Formula	Symmetry	Case	Functional	Remark	Result
(10-10) Zr2Ni4ZnAl surface	No. 164	slab thickness = 14.1 Å	HISS	-	theoretical band-gap energy 0.0 eV
lithium niobite	No. 194	-	B3PW91	-	theoretical max. energy gap near E_F 2.752 eV; theoretical energy gap between occupied and unoccupied states 2.752 eV
MnAgAl2	No. 123	neutral Mn-on-Ag antisite defect (Mn_{Ag}), 32-atom supercell, referenced to the pure elements	vdW-DF2	doubtful: it includes the strain energy of another functional's geometry	energy of formation -0.3 eV
(11-20) MnNiF6 surface	No. 148	slab thickness = 9.9 Å	PBEsol	-	net magnetic moment μ 0.6 μB/atom
NiAs-type IrSn	P63/mmc	Zr substituting for Sn, 4.17% Zr	LDA	-	D(E) averaged from about 0.4 eV below to about 0.4 eV above E_F 0.446 states/eV per atom
BiGaO3	R-3	(11-20) surface, 5.2 Å film	PBEsol	-	E_surf 0.4 J/m2
Fe2Pt	-	thin (001)-oriented layer, roughly 11 Å in thickness, outermost Fe sites occupied by Co	PBEsol	-	mean nearest-neighbour (NN) spacing 2.501 Å; out-of-plane distance between the outermost atoms 9.214 Å; distance from a substituent to the closest unsubstituted atom of the slab 2.412 Å
SnGeSe4	P21/m	sheet, 2 layers	rev-vdW-DF2	-	ionization potential 5.9 eV
ordered In0.4Al0.6Sb	No. 44	-	PBEsol	without LO-TO splitting	highest phonon wavenumber at q = 0 (without LO–TO splitting) 312 cm-1
(11-20) Co5NiCu surface	No. 160	slab thickness = 3.7 Å	EAM (force field)	-	E_surf 2.2 J/m2
Ba3Ga2Si2	No. 71	neutral interstitial Ar (Ar_{i}), 35-atom supercell	PBEsol	-	D(E) averaged from about 0.4 eV below to about 0.4 eV above E_F 0.485 states/eV per atom
InGa3Al2P6	C2	-	HSE06	-	formation energy -0.5 eV/atom
CuAg3In4Te8	No. 160	-	HSE06	doubtful: it includes the strain energy of another functional's geometry	formation energy -0.4 eV/atom
LiLa2FeO6	R-3	Y substituting for La, 1 in 8	r²SCAN+rVV10	not the ground state	substitution energy 0.4 eV
(11-20) lutetium sesquitelluride surface	No. 148	slab thickness = 11.0 Å	r2SCAN	-	ionization potential 5.8 eV
Ca2Pt4ZnSn3	No. 115	neutral Sn vacancy (V_{Sn}) (5-fold site), 30-atom supercell	HSE06	-	D(E) averaged from about 0.4 eV below to about 0.4 eV above E_F 0.395 states/eV per atom